Calculated properties

vdW-DF-cx gives a Ba(Y) center (site 1 of 2) in C-type yttrium oxide (1/16 substitution) a total spin moment per cell of 0.998 μ_B and a highest spin moment of any atom of 0.074 μ_B.